Calculated properties

## B2SeS (P2/m)
HSE06 results
net spin moment: 0.00 μB per atom